With TM, we obtain for orthorhombic NiCu₃ in Cmmm a theoretical energy band gap of 0.0 eV. When Cu0.75Ni0.25 (alloy, Fm-3m) is measured, the band gap is 0 eV (metallic, no gap).
Calculations on tetragonal Ti₂VPt in P4/mmm with HSE06 yield a theoretical energy band gap of 0.0 eV.
With HSE06, we obtain for Cs4TeHI in I4mm a theoretical energy band gap of 2.8 eV.
With HSE06, we obtain for CsAgSiF6 in P312 a theoretical energy band gap of 5.4 eV.
Calculations on tetragonal ordered LiMg₀.₅Zn₀.₅As in P4̄m2 (superlattice with 1/1 periodicity) with r²SCAN yield a theoretical energy band gap of 1.6 eV.
With SCAN+rVV10, we obtain for GaAl5P6 in P-4m2 a theoretical energy band gap of 1.8 eV.
With r2SCAN+D3(BJ), we obtain for MgSnAsP in I212121 a theoretical energy band gap of 1.4 eV.
With HSE06, we obtain for Ti3Rh in Pm-3m a theoretical energy band gap of 0.0 eV.